Computed values

When ordered AlSe0.75S0.25 (P3m1) is calculated with DFT (LDA), the C13 is 11.74 GPa, the C33 is 38.23 GPa and the C44 is 8.68 GPa.
When Lu4Ti3O12 (R-3) (-2% biaxial strain in the (0001) plane) is calculated with SevenNet-0+D3(BJ) (machine-learned potential), the strain energy per atom is 10.19 meV atom⁻¹ and the mean in-plane stress σ_∥ (positive = tensile) is -7.419 GPa.
We ran DFT-PBEsol on wurtzite magnesium monoxide (biaxially strained by +3% in the (11-20) plane) and found that its strain component in the direction normal to (11-20) is -2.710 %.
When ZrGeO4 (R-3m) (+3.6% shear strain between [1-100] and [0001]) is calculated with DFT-PBEsol (remark: doubtful), the directionally averaged hole effective mass (harmonic mean) is 2.426 m₀.
We ran MACE-MPA-0 (machine-learned potential) on InAg7O4 (C2/m) (remark: without LO-TO splitting) and found that its highest optical phonon frequency at Γ is 497 1/cm.
We ran DFT-PBE on Ti3Ta3Ru4Cu2 (P-3m1) (biaxially strained by -1.2% in the (0001) plane) and found that its strain energy per atom is 4.420 meV atom⁻¹ and its mean in-plane stress σ_∥ (positive = tensile) is -4.049 GPa.
When Cs2AuCuO4 (Amm2) is calculated with PBEsol+U, the directionally averaged hole effective mass (harmonic mean) is 1.959 m₀.
When TiTa (Cmmm) (biaxially strained by +3% in the (001) plane) is calculated with DFT-PBEsol, the lowest optical phonon frequency at Γ (imaginary shown as negative) is -83.25 1/cm.
When TiTaSi4 (Amm2) is calculated with DFT (LDA), the V/N is 14.0 A^3/atom.
We ran DFT-PBEsol on SnTi3S8 (P-4) and found that its isotropic shear modulus μ (Hill approximation) is 10.29 GPa, its Young's modulus (Voigt–Reuss–Hill average) is 25.88 GPa, its C11 is 27.73 GPa, its C12 is 6.08 GPa and its C13 is 16.59 GPa.
When barium titanium oxide (BaTiO3) (C2221) (uniaxial strain ∥ [001]: +1%) is calculated with PET-OMat-S (machine-learned potential), the strain energy per atom is 0.954 meV atom⁻¹ and the uniaxial normal stress (compression negative) is 2.187 GPa.
When Sc3TlN (Pm-3m) is calculated with MACE-MPA-0 (machine-learned potential), the formation energy from the elements is -1.08 eV atom⁻¹.
We ran DFT (LDA) on LaPbAlTiO6 (P4/nmm) (remark: doubtful: it includes the strain energy of another functional's geometry) and found that its total-energy difference E − E(ordered F-43m) is 8.839 meV atom⁻¹.
We ran GFN1-xTB (tight binding) on AlB7N6P2 (Pm) (pressurized to 1.5 GPa) and found that its average DOS within approximately ±0.4 eV of the Fermi level is 0.178 states/eV per atom.
When B1 strontium monotelluride (under biaxial strain of +1.6% in the (001) plane, other dimensions fixed) is calculated with DFT-PBE (remark: without LO-TO splitting), the highest optical phonon frequency at Γ is 119 1/cm.
We ran MACE-MPA-0 (machine-learned potential) on ordered NiGe0.25Si0.75 (R3) (uniaxial strain ∥ [1-100]: +1.2%) and found that its strain energy per atom is 0.836 meV atom⁻¹ and its uniaxial normal stress (compression negative) is 1.881 GPa.
When GeSi2N4 (P21/m) (-1% biaxial strain in the (001) plane) is calculated with DFT-PBEsol (remark: doubtful), the strain energy per atom is 3.239 meV atom⁻¹.
We ran MACE-MPA-0 (machine-learned potential) on Fe3Co (Pm-3m) and found that its V/N is 11.8 A^3/atom.
We ran Vashishta (force field) on 19H-carborundum (biaxially strained by +1.2% in the (0001) plane) and found that its strain energy per atom is 4.064 meV atom⁻¹ and its mean in-plane stress σ_∥ (positive = tensile) is 5.140 GPa.
When ordered Sn0.5Ge0.5Se0.25S0.5Te0.25 (Pm) (uniaxial strain ∥ [001]: -1.6%) is calculated with PBE0@PBE (remark: doubtful: the k-points may have missed a band edge, or a crossing of bands), the calculated lowest direct band-gap energy E_dir is 1.582 eV.
We ran DFT-PBEsol on Hf3Co3GeSi2 (P-6) and found that its cell length a is 6.245 Å, its c-axis lattice parameter is 3.784 Å, its crystal density is 10.93 g/cm^3, its mean nearest-neighbour distance is 2.489 Å, its minimum first-shell distance around Co is 2.401 Å and its largest Co–ligand distance in the first coordination shell is 3.028 Å.
We ran DFT-PBE on elemental manganese (Mn) (Fm-3m) and found that its C44 is 178.2 GPa.
We ran DFT-PBEsol on BiAlS3 (R3c) (pressurized to 1.5 GPa) and found that its lowest optical phonon frequency at Γ (imaginary shown as negative) is 64.66 1/cm and its average high-frequency dielectric constant is 10.92.
We ran AM05 on Fe7Si4 (P-6m2) and found that its magnetic moment is 0.96 μB per atom.
When tetragonal strontium tin oxide (I4/mcm) (biaxially strained by -3% in the (100) plane) is calculated with DFT-PBEsol, the directionally averaged hole effective mass (harmonic mean) is 1.707 m₀, the strain energy per atom is 24.24 meV atom⁻¹ and the mean in-plane stress σ_∥ (positive = tensile) is -10.01 GPa.
We ran DFT-PBE on LiInSeTe (I212121) (+1.5% biaxial strain in the (001) plane) and found that its conduction-band effective mass is 0.21 m₀.
When CdHgSe2 (Pmn21) is calculated with DFT-r2SCAN (remark: doubtful: the gap is so narrow that the bands may be crossed or inverted), the calculated lowest direct band-gap energy E_dir is 0.125 eV.
When TaMoN2 (P-6m2) (at 4 GPa) is calculated with BLYP, the V/N is 10.8 A^3/atom.
We ran DFT-PBEsol on MnBiS2Cl (C2/m) (under biaxial strain of +3% in the (001) plane, other dimensions fixed) and found that its mean nearest-neighbour distance is 2.552 Å, its minimum first-shell distance around Bi is 2.612 Å and its largest Bi–ligand distance in the first coordination shell is 3.005 Å.
We ran PET-OMAD-S+D3(BJ) (machine-learned potential) on Li2NaBi (Fm-3m) and found that its V/N is 19.0 A^3/atom.
When LiSbS2 (I41/amd) is calculated with DFT-r2SCAN, the crystal density is 3.986 g/cm^3, the mean nearest-neighbour distance is 2.706 Å, the cell length a is 5.411 Å and the c-axis lattice parameter is 10.97 Å.
When ordered MoGe0.5Si1.5 (Amm2) (uniaxial strain ∥ [100]: +1.6%) is calculated with DFT-PBEsol, the average DOS within approximately ±0.2 eV of the Fermi level is 0.094 states/eV per atom, the strain energy per atom is 4.392 meV atom⁻¹ and the uniaxial normal stress (compression negative) is 6.456 GPa.